Calculated properties

TaZr$_{2}$C$_{3}$ (P$\bar{3}$m1) by DFT (PBEsol) => DOS within ~0.2 eV of E$_{F}$ 0.253 states/eV per atom
Nb2Mn3Sn (R-3m) by DFT (PBEsol) => net spin moment 0.5 μB per atom
BiSrBS$_{4}$ (C2/m) by r2SCAN meta-GGA => enthalpy of formation -1.1 eV per atom
SnAuPd$_{4}$ (C2/m), +0.75% uniaxial strain along [001] by r2SCAN+SOC => DOS within ~0.2 eV of E$_{F}$ 0.384 states/eV per atom, strain energy 0.269 meV per atom, uniaxial stress (tension positive) 0.687 GPa
Pb3Ge2Si (Imm2) by HSE06 hybrid DFT => DOS within ~0.2 eV of E$_{F}$ 0.089 states/eV per atom
Cd$_{2}$YPO$_{6}$ (R$\bar{3}$) by DFT (PBEsol) => ε$_{s}$ 32
Cu$_{3}$Zr$_{2}$ (P4/nmm) by MACE-MPA-0 (machine-learned potential) => C$_{44}$ 51.26 GPa, ν$_{VRH}$ 0.360, speed of sound (longitudinal, polycrystalline) 4.598 km/s, transverse wave speed c$_{T}$ in a polycrystalline solid 2.149 km/s, θ$_{D}$ from elastic constants 283.5 K; vs measured: Cu3Zr2 (amorphous): Debye temperature 230 K (calorimetric)
AuBa$_{2}$As (Fm$\bar{3}$m) by PBEsol+D3 => theoretical energy band gap 0.5 eV